DFT results

Calculations on Cs$_2$Hg (#166) with vdW-DF-cx yield a V/N of 68 Å³ per atom.
Calculations on Hf$_2$O (#164) with DFT-r2SCAN yield a formation energy from the elements of -1.9 eV atom⁻¹.
Calculations on Ca3V17O20 (R-3m) with r2SCAN+U yield a formation energy with respect to competing phases of 41 meV per atom.
With r2SCAN+U+rVV10, we obtain for KNi$_2$TiO$_3$(AsO$_4$) (#148) a formation energy from the elements of -2.0 eV atom⁻¹.